Computed values

| Compound | Method | Remark | Work of separation (WoS) [J/m²] |
|---|---|---|---|
| Im-3m V(110) on Pmn21 Cu2CdGeS4(010) | r2SCAN+rVV10 | this method failed a lab check: work of separation | 2.97 |